Within r2SCAN+D3(BJ)-ATM, the point defect As_{Si} in reidite (zirconium silicate) (I41/a, tetragonal) (1 out of 4) is found to have a total magnetic moment per cell of 1 Bohr magnetons and a maximum site-projected spin moment of 0.187 Bohr magnetons.